Simulation summary

Crystal  Symmetry  Case  Functional  Remark  Result
BaAuNiSn2  -  film with its surfaces parallel to the (100) planes, thickness ≈ 9 Å, indices referred to the ordered cell, Si substituted for the outermost Sn  DFT-HSE06  -  calculated band-gap energy 0.0 eV
tetragonal BaCaTa2O6  P4/mmm, No. 123  neutral calcium vacancy (VCa), 40-atom supercell  DFT-r2SCAN  -  mean outward NN displacement Δr around the defect 0.092 angstrom; largest host-atom relaxation distance 0.128 angstrom
Fe3Co2Ga3  R3m  neutral Co vacancy (8-fold site), 48-atom cell  vdW-DF2  -  DOS near E_F (about ±0.4 eV) 0.892 states/eV per atom; spin polarization ratio near the Fermi energy 0.18 %; total magnetic moment per cell 1.932 μB; maximum local spin moment 2.446 μB
tetragonal CoNiIr2  P4/mmm, No. 123  -  PBEsol+SOC  -  DOS near E_F (about ±0.4 eV) 1.511 states/eV per atom; maximum local spin moment 1.096 μB; maximum absolute site-resolved orbital moment m_orb 0.111 μB
BaSr4Ca4  I4/mmm  neutral Ba-on-Ca antisite, 27-atom cell, from the pure elements  MS-B86bl  doubtful: it includes the strain energy of another functional's geometry  ΔE_f 0.2 eV
monoclinic CaWO4  P2/c, No. 13  -  DFT (LDA)  -  calculated maximum gap around the Fermi energy 3.325 eV; calculated energy separation between the highest filled and lowest empty states 3.325 eV
Au4AgCu2Sn5  P3m1  neutral Sn vacancy (site 2 of 5), 36-atom cell, from the pure elements  DFT-PBEsol  doubtful  ΔE_f 1.4 eV
trigonal Hf4Sb2AsP  P-3m1, No. 164  (11-20) facet, 7.6 Å thick layer  DFT-HSE06  -  calculated band-gap energy 0.0 eV